Calculated properties

crystal & space group & system & theory & remark & result \\
\hline
cubic dysprosium oxide (Dy$_2$O$_3$) & Ia-3 & Na$_{Dy}$, on the 8a site with 6 O neighbours at a mean 2.28 Å & DD-RSH-CAM & - & zero-phonon energy for electron capture at a centre of charge -1 4.43 eV; relaxation energy for electron capture in charge state -1 1.35 eV; mean phonon energy ħω for electron capture at q = -1 45 meV; lower-bound Huang-Rhys factor for capture of an electron by the defect with charge -1 30.2; classical electron capture barrier for charge state -1 1.75 eV; E$_{em}$ (radiative e⁻ capture, initial charge -1) 3.08 eV \\
hexagonal tungsten carbide (WC) & P-6m2 & Pd dissolved, rich limits set by the pure elements or spontaneous vacancies, ignoring other compounds & DFT (r2SCAN) & this method missed its lab check & activation energy for W-vacancy-mediated diffusion at equilibrium under W-rich conditions, referenced to the most stable site 9.50 eV; activation energy for W-vacancy-mediated diffusion at equilibrium under C-rich conditions, referenced to the most stable site 9.04 eV \\